Compound  Space group  Theory  Remark  E_mix (ref. BaZnSn and CaZnSn, both P63/mmc) [meV/atom]
monoclinic intermetallic BaCa3Zn4Sn4  C2/m, No. 12  optB88-vdW  doubtful: it includes the strain energy of another functional's geometry  7.819
Ba3CaZn4Sn4  C2/m  PET-OMat-S (machine-learned potential)  doubtful: the cell and its end members may not have kept one structure  15.93